DFT results

crystal, system, method, remark, solution energy with α-cristobalite consumed and monoclinic HfO2 released [eV per Si]
"substrate-free Hf0.5Zr0.5O2 film with a thickness of 6 cation layers, cut parallel to the (100) plane of the polar Pca21 crystal", "polar axis c, Hf and Zr in alternate planes, 1×2 cell, bare, doped with 1 Si for Hf per 51 Å² cell, dopants in the middle layers", LDA on r2SCAN+rVV10 geometries, not checked against measurements; includes the doped film's leaving its phase, 0.142